Crystal	Symmetry	Case	Theory	Remark	Result	expt.
BiRuO₄	No. 15	-	HSEsol	-	theoretical band gap 1.09 eV	-
Sr3GaO2	Pmmn	-	r2SCAN meta-GGA	-	volume 21.3 Å³/atom	-
Ti₂W₃C₃	No. 166	-	r2SCAN meta-GGA	-	volume 11.7 Å³/atom	-
β-calcium orthosilicate	-	-	r2SCAN meta-GGA	-	shear modulus 57 GPa; Young's modulus 145 GPa	Ca2SiO4 (phase not stated): Young's modulus 140 GPa
Ce₃EuErN₅	No. 11	-	r2SCAN meta-GGA	4f moments left out; the magnetic order is undecided	largest atomic moment 6.47 μB; magnetisation 0.62 T; size of the spin polarisation at Fermi level 80 %; lead of parallel spins over the best other order 1 meV per magnetic atom	-
murdochite-type PbCu₆O₈	-	-	r2SCAN+U	-	volume 13.2 Å³/atom	-
Cs3RbCaCr3I12	R-3	-	HSE06 hybrid DFT	-	theoretical band gap 1.68 eV	-
Te₈O₁₇F₁₅	No. 1	-	HSE06 hybrid DFT	-	theoretical band gap 3.07 eV	-
LiMnSi	No. 129	-	r2SCAN meta-GGA	-	formation energy -0.19 eV/atom	-
RbN	No. 71	-	r2SCAN meta-GGA	-	theoretical least direct gap 0.77 eV	-
Co₆RhPt	No. 225	-	r2SCAN meta-GGA	-	largest atomic moment 2.13 μB; magnetisation 1.61 T; size of the spin polarisation at Fermi level 61 %; lead of parallel spins over the best other order 156 meV per magnetic atom	-
PtTi2Te4	P21/m	-	r2SCAN+rVV10	-	formation energy -0.71 eV/atom	-
Tl₂SnS₂	No. 164	-	r2SCAN+rVV10	-	volume 27.5 Å³/atom	-
PrAsSe	No. 129	-	r2SCAN meta-GGA	-	formation energy -1.66 eV/atom	-
Rb₂PdCr₂Te₄	No. 6	-	r2SCAN+rVV10	-	density 5.69 g/cm³; energy above competing phases 64 meV/atom; cohesive energy 3.28 eV/atom; states at Fermi level 0.32 per eV per atom	-
ZrRh₄Ir	No. 65	-	r2SCAN meta-GGA	-	density 12.98 g/cm³; energy above competing phases 41 meV/atom; cohesive energy 6.23 eV/atom; states at Fermi level 1.03 per eV per atom	-
Na₂FeN₂	No. 72	double counting: following, bands: r2scan, kelvin: 600	r2SCAN+DMFT at 600 K	-	magnetic ions' share of the states at the poorer edge of the gap by DMFT, taken as 0 if there is no gap or a wide band sets it 0.00 %	-
CaFeVO₄	No. 14	-	r2SCAN+U	-	bulk modulus 181 GPa	-
Ag3B7O13Cl	F-43c	-	HSE06 hybrid DFT	-	magnetic moment 0.00 μB/atom	-
LaMnF₆	No. 15	-	r2SCAN+U	-	magnetic moment 0.00 μB/atom	-
La₂FeTe₄	No. 2	-	r2SCAN+rVV10	-	volume 30.3 Å³/atom	-
Cu2PtRuO5	P2/m	-	r2SCAN meta-GGA	-	volume 11.2 Å³/atom	-
Ba₄ScCrRu₂O₁₂	No. 123	-	r2SCAN meta-GGA	-	bulk modulus 164 GPa	-
NbRu₃SnSb₃	No. 146	-	r2SCAN+rVV10	-	density 10.07 g/cm³; energy above competing phases 334 meV/atom; cohesive energy 4.81 eV/atom; states at Fermi level 0.33 per eV per atom	-